When a Br atom (bonded to 3 Cu of the surface; one of 2 alike) of reacted GaBr3 (split into BrGa (on Cu) and 2 × Br (on Cu)) on Cu(111) (clean surface) (coverage 1.14 per nm²) is calculated with r2SCAN ΔSCF on r2SCAN+rVV10 geometries (remark: its lab check passed, but had no case like this; other products may be lower), the core-level Br 3d5/2 binding energy (from the Fermi level, calibrated to one measured line) is 68.67 eV. When a Br atom (no bond to the surface; accepting 3 H bonds from O) of reacted HBr (split into Br (with no bond to the surface) and H (on O)) on OH-terminated MgO(111) with a bridging OH density of 13.1 nm⁻² (coverage 1.09 per nm²) is calculated with PBEsol ΔSCF on r2SCAN+rVV10 geometries (remark: its lab check passed, but had no case like this; other products may be lower), the core-level Br 3d5/2 binding energy (from the vacuum level of the adsorbate-free surface, calibrated to one measured line) is 70.90 eV.